DFT results

formula & system & theory & remark & E$_{B}$(C 1s) (adsorbate-free surface E$_{vac}$ = 0, calibrated to one experimental line) [eV] \\
\hline
amorphous SiO2 with 4.1 OH per nm² & C atom (in a molecule with no bond to the surface; bonded to H, 2 C and Co; one of 5 alike) of intact adsorbed CoCp(CO)2, coverage 0.69 per nm² & r2SCAN ΔSCF on r2SCAN+rVV10 geometries & its lab check passed, but had no case like this; one small patch, and a learned potential made the glass; the surface is metastable, as it has a lower form & 290.30 \\